DFT (PBEsol) run on MgZnO2 (P-4m2, No. 115) finished: calculated widest gap near the Fermi level = 1.879 eV, calculated gap between filled and empty levels = 1.879 eV [experiment: Mg0.5Zn0.5O (alloy): band gap 4.5 eV (film)]
HSE06@PBE run on GeSi3O8 (P2/m, No. 10), neutral Ge(Si) center (site 2 of 2), supercell of 72 atoms finished: calculated widest gap near the Fermi level = 5.493 eV, calculated gap between filled and empty levels = 5.493 eV